First-principles data

## CaIr₃Ge₂ (P6/mmm)
DFT-r2SCAN results
average volume per atom: 17.2 Å³ per atom

## Zr₅CoRu₄ (P4/mmm)
DFT-r2SCAN results
logarithmic volume derivative of the magnetic moment: 1.70
bulk modulus (K): 177 GPa

## Zn₄MnSe₅ (I4̄)
r2SCAN+rVV10 results
Zn 3d PDOS per atom integrated over occupied states: 10
zinc 3d band centre (filled states only, valence band top at zero): -6.49 eV
Mn 3d PDOS per atom integrated over occupied states: 5.3
manganese 3d band centre (filled states only, valence band top at zero): -2.56 eV
Se 4p PDOS per atom integrated over occupied states: 5.2
selenium 4p band centre (filled states only, valence band top at zero): -2.60 eV

## SiNF (Pmn2₁)
r2SCAN+rVV10 shifted to the HSE06 gap results
na(589 nm): 1.74
index of refraction for b-polarized light (589 nm): 1.61
c-axis refractive index at 589 nm: 1.72

## Co3As (Cmcm)
DFT-r2SCAN results
ρλ figure of merit along the worst transport axis: 26.3 ×10⁻¹⁶ Ω m²
spin polarization P of the electric current: 73 %

## Cs2Sb4S7 (P21/c)
DFT-r2SCAN results
r²SCAN bandgap excluding SOC: 1.82 eV

## BaSr2Au (R3m)
DFT-r2SCAN results
Bader partial charge averaged over Sr sites: 1.04 e
Bader partial charge averaged over Au sites: -1.97 e

## Ba₃Mg₂Bi₄ (C2/m)
r2SCAN+rVV10 results
Pugh ratio (K/G): 1.69
compressional wave velocity: 3.00 km/s
transverse speed of sound: 1.72 km/s
mean sound speed: 1.91 km/s
Debye temperature: 171 K
κ_min: 0.32 W m-1 K-1

## LaPt₄Sn₁₂ (Im3̄)
DFT-r2SCAN results
CIELAB lightness L*: 81
a* value: -3
b*: -2
chroma in the CIE L*a*b* colour space: 4

## Cs₃HgF₆ (P2₁/c)
DFT-r2SCAN results
formation enthalpy: -2.33 eV atom⁻¹

## Ca2SnBr6 (R-3m)
DFT-HSE06 results
theoretical bandgap energy: 3.03 eV

## AlIrF₆ (R3̄)
DFT-r2SCAN results
K0: 53 GPa

## La2MgNi4Ga3 (P-4m2)
DFT-r2SCAN results
CIELAB lightness L*: 81
a* value: 1
b*: 6
chroma in the CIE L*a*b* colour space: 6

## GeIrSe (P21)
r2SCAN shifted to the HSE06 gap results
theoretical onset energy in excess of the band gap Eg: 0.20 eV
direct absorption onset at α = 10 μm⁻¹: 1.75 eV
direct contribution to the absorption coefficient at 589 nm: 17 per μm
ideal solar conversion efficiency of a 0.5 micron thick PV cell without phonon-assisted absorption: 26.5 %

## Sr2Fe3Sb(PO4)6 (R3)
r2SCAN+U results
P 3p PDOS per atom integrated over occupied states: 1.0
phosphorus 3p band centre (filled states only, valence band top at zero): -5.14 eV
O 2p PDOS per atom integrated over occupied states: 5.1
oxygen 2p band centre (filled states only, valence band top at zero): -2.95 eV

## TlInCl₂ (Amm2)
r2SCAN+rVV10 results
energy above hull (E_hull): 27 meV/atom
cohesive energy per atom: 3.01 eV atom⁻¹
mass per unit volume: 5.61 g/cm3
formation energy with SOC: -1.059 eV atom⁻¹